- MoSi2-type Ti2Zn: r²SCAN reflectance (450 nm) 52 %, reflectance (550 nm) 58 %, reflectance (633 nm) 61 %, reflectance (650 nm) 60 %